tetragonal SnCSi6 (No. 111) ([001] axis strained uniaxially by +0.75%) was studied in RPBE, where its energy difference ΔE with respect to the unstrained lattice equals 0.321 meV/atom and its uniaxial tensile stress (negative in compression) equals 0.764 GPa.

Within PBE+D3, HgZnSnS4 (I-4) is found to have a calculated band gap of 1.51 eV.

Within DFT (PBEsol), orthorhombic In2GaP3 (No. 44) ([010] axis strained uniaxially by +0.8%) is found to have a harmonic mean of the directional hole effective masses of 0.145 mₑ, an energy difference ΔE with respect to the unstrained lattice of 0.461 meV/atom and a uniaxial tensile stress (negative in compression) of 0.802 GPa.

Within DFT (PBE), hexagonal ordered InGa0.5Al0.5O3 (No. 187) ((0001) in-plane biaxial strain of -0.5%) is found to have a cell volume per atom of 11.6 Å3/atom.

Within optB86b-vdW, trigonal Ba2HfSnTe6 (No. 164) (pressure: 3 GPa) is found to have a DOS near E_F (about ±0.2 eV) of 0.425 states/eV per atom.

rhombohedral Li2TiWF12 (No. 166) (biaxially strained by +3% in the (0001) plane, cell otherwise fixed) was studied in DFT (LDA) (remark: doubtful), where its harmonic mean of the directional hole effective masses equals 6.589 mₑ.

Within DFT (r2SCAN), a sheet of Sb2Se2Te (under an in-plane biaxial strain of +0.75%) is found to have a harmonic mean of the directional hole effective masses of 0.478 mₑ.

trigonal TaSi4C5 (No. 156) was studied in GFN1-xTB (tight binding), where its cell volume per atom equals 11.8 Å3/atom.

hexagonal ordered W0.5Mo0.5S2 (No. 187) (pressure: 1.5 GPa) was studied in r2SCAN+D3(BJ), where its direction-averaged optical dielectric constant equals 12.11.

PtCd2Zn (P4/mmm) was studied in DFT (PBEsol), where its a-axis length equals 3.479 Å, its lattice parameter c equals 5.660 Å, its D_calc equals 11.76 g/cm^3, its mean nearest-neighbour (NN) spacing equals 2.818 Å, its shortest center-to-vertex distance in the Pt coordination polyhedron equals 2.830 Å and its largest Pt–ligand distance in the first coordination shell equals 2.832 Å.

Within DFT (r2SCAN), tetragonal SrTiO3 ([001] axis strained uniaxially by -1%) is found to have an energy difference ΔE with respect to the unstrained lattice of 1.068 meV/atom and a uniaxial tensile stress (negative in compression) of -2.945 GPa.

Mg2CdZnO4 (P3m1) (+2% biaxial strain in the (11-20) plane, other dimensions held) was studied in HSE06@PBE, where its calculated band gap equals 2.33 eV.